Computed values

| Compound | Symmetry | Method | Energy of mixing from SnSi6C and SnGe6C in the Cm structure [meV/atom] |
|---|---|---|---|
| CGe2Si4Sn | Cm | BEEF-vdW | 19.04 |
| CGe5SiSn | Cm | BEEF-vdW | 20.00 |